DFT results

[r2SCAN+rVV10] GeS2 with an amorphous structure, one CH4 molecule, transition-state structure in one cell's limiting constriction, whose centre lies 2.28 Å from the nearest atom of the undistorted network, shortest contact 2.67 Å from guest H to host S (remark: a learned potential made the glass; what the saddle joins is unconfirmed; the barrier is only a lower bound for its path; one of the path's saddles is unconfirmed, so the barrier may be too low): q_Bader(molecule) = -0.02 e, max. bond length (molecule) = 1.092 angstrom, maximum atomic displacement of the glass = 0.93 angstrom, deformation energy of the glass = 0.69 eV